First-principles data

We ran r2SCAN meta-GGA on PtHf4N3 (#194) (nonmagnetic calculation) and found that its crystallographic density Dx is 14.69 g/cm^3, its cohesion energy is 7.30 eV/atom and its DOS(EF) is 0.456 per eV per atom. We ran the study of a defect (r²SCAN, against HSE06's band edges) on the point defect La(Sr) in BaSrZrO4 (#113) and found that its defect formation enthalpy at mid-gap EF under the growth conditions most favourable to the defect is -1.90 eV.